Computed values

| Compound | Symmetry | Case | Theory | Remark | Result |
|---|---|---|---|---|---|
| PbHgTe2 | Pmn21 | at 1 GPa | HISS | - | calculated direct band gap 1.287 eV |
| monoclinic Ti2Pt2S7Te | Cm, no. 8 | - | DFT (LDA) | doubtful: it includes the strain energy of another functional's geometry | formation enthalpy -0.87 eV per atom |
| rhombohedral BaSrF2 | R-3m, no. 166 | - | DFT-HSE06 | - | Hill shear modulus 16.04 GPa; isotropic Young's modulus in the Voigt–Reuss–Hill (VRH) scheme 41.68 GPa; elastic stiffness constant C11 56.91 GPa; elastic stiffness constant C12 25.89 GPa; elastic stiffness constant C13 21.17 GPa; elastic stiffness constant C33 60.75 GPa |
| orthorhombic W3Ge2Si4 | C222, no. 21 | - | SevenNet-l3i5 (machine-learned potential) | - | lowest optical-branch frequency at the BZ center (negative for an imaginary mode) 78.96 cm⁻¹ |
| monoclinic Sr2CAs2ClBr | Cm, no. 8 | -1.5% [010] uniaxial strain, lateral dimensions fixed | DFT-r2SCAN | - | calculated direct band gap 1.585 eV |
| tetragonal SnSi6C | P-42m, no. 111 | - | GFN1-xTB (tight binding) | - | volume 19.7 Å3/atom |
| tetragonal Rb5NaO2Te | P4/mmm, no. 123 | - | DFT-r2SCAN | - | volume 35.7 Å3/atom |
| tetragonal TiMo5Sb2 | P-4m2, no. 115 | at the lattice parameters of TiV5Sb2 | r²SCAN+SOC | - | calculated bandgap 0.00 eV |